r²SCAN run on InGaZnO₄ in the amorphous state, Zn atom (bonded to 4 O; 3.00 Å from the defect) at an O vacancy holding one H (charge +1; as H on metal; the missing O was bonded to 3 In; nearest metals In at 2.0 Å, In at 2.1 Å, In at 2.3 Å, Zn at 3.1 Å and In at 3.1 Å) (remark: such values missed their lab check; a learned potential made the glass) finished: quadrupole coupling C_Q of ⁶⁷Zn = 27.5 MHz, field-gradient asymmetry η = 0.53